compound, symmetry, method, B0 [GPa]
Y2Mn2O7, Fd-3m, r²SCAN+U, 205
Na3ErI6, "C2, No. 5", r²SCAN+rVV10, 13
CuPt2Ru2IrO12, "Cmmm, No. 65", r2SCAN, 247
In4TiO8, "R3, No. 146", r2SCAN, 131
CaNiIr, "Imma, No. 74", PBEsol, 145
Ba2MgTe3, "Pnma, No. 62", r²SCAN+rVV10, 33
V4SiSb2, "I4/mcm, No. 140", PBEsol, 135
NaSbTe2, Fd-3m, r²SCAN+rVV10, 35